Simulation summary

According to HSE, a sodium substitutional (Na(C)) in cubic diamond (carbon) (charge -1, spin 1, about C2v symmetry, nucleus: C with 4 C at 1.52 to 1.54 Å, 3.65 Å from the atom with the most spin, mean of 6 alike) has a principal ¹³C hyperfine value (smallest in size) of 4.08 MHz, a principal ¹³C hyperfine value (middle in size) of 4.23 MHz, a principal ¹³C hyperfine value (largest in size) of 6.70 MHz and a core-polarization part of the isotropic ¹³C hyperfine coupling of -0.64 MHz.